At the r2SCAN+rVV10 level, Y7Bi3Te6 (yttrium bismuth telluride) (P-31m) shows a net spin moment of 0.00 μB per atom.
At the r2SCANh level, RbAgGaAlS4 (C2/c) shows a net spin moment of 0.00 μB per atom.
At the r2SCAN level, Sr2SnO4 (distrontium stannate) (Cmce) shows a net spin moment of 0.00 μB per atom.
At the HSEsol level, Zn2SiS4 (C2221) shows a net spin moment of 0.00 μB per atom.
At the r2SCAN+rVV10 level, KNaBa4As2O (I4/mcm) shows a net spin moment of 0.00 μB per atom.
At the r2SCAN level, Ag8Mn7PoF48 (P1) (remark: the magnetic order is undecided) shows a net spin moment of 0.20 μB per atom.
According to r2SCAN, Sr3ZrSi2O9 (P21/c) has a net spin moment of 0.00 μB per atom.
At the r2SCAN level, MnScN (manganese scandium nitride) (P4/nmm) shows a net spin moment of 0.01 μB per atom.
At the r2SCAN+rVV10 level, Sr7Pb2Ta2N6 (C2/c) shows a net spin moment of 0.00 μB per atom.
At the r2SCAN+rVV10 level, GaCH3Te (C2) shows a net spin moment of 0.00 μB per atom.
At the r2SCAN level, Ca2Ta(PO4)3 (Fddd) shows a net spin moment of 0.00 μB per atom.
At the PBEsol level, Ti3Mo2GeC4 (P63/mmc) shows a net spin moment of 0.00 μB per atom.
At the HSE06 level, Mg2In3S6 (P1) shows a net spin moment of 0.00 μB per atom.
At the r2SCAN level, LuAuO2 (lutetium gold oxide) (R-3m) shows a net spin moment of 0.00 μB per atom.
At the HSEsol level, AgBiCu15Ga8Al7Te32 (P-4) shows a net spin moment of 0.00 μB per atom.
According to r2SCAN+U+rVV10, Mn2Ti2F15 (manganese titanium fluoride) (P21) (remark: the magnetic order is undecided) has a net spin moment of 0.37 μB per atom.
At the r2SCAN level, MoZnGa2 intermetallic (I4/mmm) shows a net spin moment of 0.00 μB per atom.
At the r2SCAN level, Pt2In3 intermetallic (P3m1) shows a net spin moment of 0.00 μB per atom.
According to r2SCAN, SiC (carborundum) (Pmn21) has a net spin moment of 0.00 μB per atom.
At the r2SCAN level, Bi4PdO6 (Fd-3m) shows a net spin moment of 0.00 μB per atom.
At the r2SCAN level, NaPa3P4 (sodium protactinium phosphide) (R-3m) shows a net spin moment of 0.00 μB per atom.
According to PBEsol, KHf2Zr2N5 (potassium hafnium zirconium nitride) (R-3m) has a net spin moment of 0.00 μB per atom.
According to r2SCAN, NdNiAl intermetallic (P-62m) (remark: 4f moments left out) has a net spin moment of 0.00 μB per atom. Experiment gives it a saturation moment per atom of 0.533 μB (Fe2P type, printed per rare-earth atom).
At the r2SCAN+rVV10 level, Y5GaTe5 (yttrium gallium telluride) (C2/m) shows a net spin moment of 0.00 μB per atom.
At the r2SCAN+rVV10 level, MgIn2SeS3 (P41) shows a net spin moment of 0.00 μB per atom.
According to r2SCAN+rVV10, Cs2O2 (caesium peroxide) (Immm) has a net spin moment of 0.00 μB per atom.
According to r2SCAN+rVV10, Y2ON (I41/amd) has a net spin moment of 0.00 μB per atom.
According to r2SCANh, La7Cu8RhO16 (lanthanum copper rhodium oxide) (C2/m) has a net spin moment of 0.00 μB per atom.
According to r2SCAN+U, K2FeO4 (dipotassium ferrate) (Pnma) (remark: the magnetic order is undecided) has a net spin moment of 0.00 μB per atom.
At the r2SCAN level, La3Ga5SiO14 (LGS) (P3) shows a net spin moment of 0.00 μB per atom.
According to r2SCAN, CaGd2Al4SiO12 (I41/acd) (remark: the magnetic order is undecided) has a net spin moment of 0.00 μB per atom.
At the r2SCAN level, Mg6Hf13N19 (magnesium hafnium nitride) (R-3) shows a net spin moment of 0.00 μB per atom.